Task: estimate the LC-ωPBE-D3(BJ)/SMD//B3LYP-D4 result for HCl-mediated Ge–Se bond scission in the GeSe model cluster GeH2(OH)-SeGeH3 in water (1 M pre-complexed etchant, +3 explicit H2O, associative route) (remark: this method missed its lab check; the change with temperature is unreliable).
Answer: log10 of the Eyring rate constant per bond (s⁻¹) at 80 °C and 1 M preassociated etchant 3.1

Task: estimate the ωB97M-V/SMD//B3LYP-D4 result for the aqueous cleavage of the Y-O bond of YF2(H2O)-OY(OH)2(H2O) (a cluster model of Y2O3) by HF with H3O⁺ (3 further explicit waters, etchant at 1 mol/L, its parts already together, a path on which the metal first binds the new group) (remark: this method missed its lab check; the change with temperature is unreliable; the metal has fewer neighbors than in many solids, so may react far more easily than its film; the metal may hold too few waters; ωB97M-V's barriers on metals are below measured ones; forms with a further bridge, which can be much lower, were left out).
Answer: log10 of the Eyring rate constant per bond (s⁻¹) at 80 °C and 1 M preassociated etchant 5.9

Q: What does ωB97M-V/C-PCM//B3LYP-D4 give for H3O⁺-accompanied HF cleavage of the Si-N bond of SiF2-NH in the SiF2NH(SiH2NH)3 ring (aq, silicon nitride cluster) (1 M pre-complexed etchant, +3 explicit H2O, associative route) (remark: this method missed its lab check; the change with temperature is unreliable; another path, with a much lower barrier, may be taken instead; ωB97M-V's Si-N barriers are far below those from measured etch rates)?
A: The log10 of the Eyring rate constant per bond (s⁻¹) at 80 °C and 1 M preassociated etchant is 5.2.

Task: estimate the ωB97M-V/C-PCM//B3LYP-D4 result for cleavage of Hf-O in Hf(OH)3-OY(OH)2(H2O) (cluster model for doped/mixed HfO2) by HCl, in water (3 extra explicit H2O, [preassociated etchant] = 1 M, via initial coordination of the entering group to the metal) (remark: this method missed its lab check; the change with temperature is unreliable; the metal has fewer neighbors than in many solids, so may react far more easily than its film; the metal may hold too few waters; ωB97M-V's barriers on metals are below measured ones; forms with a further bridge, which can be much lower, were left out).
Answer: log10 of the Eyring rate constant per bond (s⁻¹) at 80 °C and 1 M preassociated etchant 4.9